Ni$_8$B$_3$C in P422, No. 89; BEEF-vdW (remark: doubtful: the cell and its end members may not have kept one structure); enthalpy of mixing ΔH$_{mix}$ from the I4/mcm end members Ni$_2$B and Ni$_2$C -0.494 meV per atom